DFT results

When the Rb2Te5 (001) surface in C2/m, monoclinic (15.3 Å film) is calculated with r²SCAN, the EA is 2.88 eV.
When a 2D form of NiO2 in P63mc, hexagonal (4 layers) is calculated with LDA, the EA is 7.22 eV.